{"compound": "ZnIn2SiO6", "space_group": "P4/mmm", "method": "SevenNet-0 (machine-learned potential)", "remark": "without LO-TO splitting", "top zone-centre optical mode [cm^-1]": 868}
{"compound": "LiGaSiO4", "space_group": "C2/m", "system": "at 4 GPa", "method": "r²SCAN", "CBM effective mass [m_e]": 0.43}
{"compound": "Ga2NAs", "space_group": "P-4m2", "method": "MACE-MPA-0 (machine-learned potential)", "remark": "doubtful: it relaxed to a cell whose proportions differ from the given one's by over 8%", "formation energy [eV atom⁻¹]": -0.14}
{"compound": "Bi2Te2Se", "system": "nanosheet, ε_biax = -2% in plane", "method": "LDA+SOC", "calculated Eg^dir [eV]": 0.510}
{"compound": "Sc2AsPO8", "space_group": "I-4m2", "system": "under biaxial strain of +1.5% in the (001) plane", "method": "B3LYP", "calculated Eg^dir [eV]": 6.458}
{"compound": "WTiMoS6", "system": "nanosheet, +0.5% in-plane uniaxial strain perpendicular to the shortest lattice vector", "method": "GFN1-xTB (tight binding)", "remark": "doubtful: the gap is so narrow that the bands may be crossed or inverted", "calculated band gap Eg [eV]": 0.08}
{"compound": "HfRhGe", "space_group": "P-62m", "system": "-3% biaxial strain in the (0001) plane", "method": "GGA-PBEsol", "cell volume per atom [A^3/atom]": 15.5}
{"compound": "VN", "space_group": "P6_3mc", "system": "same cell size and shape as AlN", "method": "r²SCAN", "mean nearest-neighbour distance [angstrom]": 1.840, "V-site bond length averaged over the 4 nearest neighbours [angstrom]": 1.890}
{"compound": "Cd2Ge", "space_group": "Fm-3m", "method": "LDA", "cell volume per atom [A^3/atom]": 22.0}
{"compound": "YLuO3", "space_group": "P3m1", "system": "P3m1 atomic arrangement with 17% mixed pairs", "method": "MACE-MPA-0 (machine-learned potential)", "cell volume per atom [A^3/atom]": 13.3}
{"compound": "IrAl3", "space_group": "R-3m", "method": "r²SCAN", "cell volume per atom [A^3/atom]": 15.1}
{"compound": "GaB5N3P3", "space_group": "Amm2", "system": "pressure: 1 GPa", "method": "PBE+D3(BJ)", "distance from P to its farthest first-shell neighbor [angstrom]": 1.985, "ΔV/V [%]": -3.265}